DFT results

Within r²SCAN+rVV10, a SnS-type SnSiSeTe monolayer in which Si and Se sit on the upper side and Sn and Te on the lower side (relaxed from a polar start) (remark: not checked against measurements; another form is lower than the polar one) is found to have a Sn–Se bond length for Sn in 5-fold coordination of 2.71 angstrom, a shortest Sn-Te bond distance (Sn coordination number 5) of 2.90 angstrom, a max. Sn-Te distance (Sn CN = 5) of 3.55 angstrom, a Si–Se bond length for Si in 3-fold coordination of 2.54 angstrom and a Si–Te bond length for Si in 3-fold coordination of 2.67 angstrom.